Simulation summary

HSE06-D3(BJ)//r²SCAN+rVV10 gives the reaction O-[C4H12NSi]* + WF6 → O-WF5* + [C4H12NSi]F at a full inhibitor layer of bis(dimethylamino)dimethylsilane (bound by SiMe2(NMe2)2 + H* → SiC4H12N* + C2H7N; 1.8 per nm²), less one molecule per cell, on amorphous Al2O3 surface with an OH density of 7.2 nm⁻² (1.11 nm² cell) (remark: not checked against measurements; an unconfirmed saddle; one patch of a glass that a learned potential made; other bonds change too; the slab has a lower form) a ΔETS (vs. separated reactants) of -0.22 eV and an activation energy Ea referenced to the adsorbed state of 0.83 eV.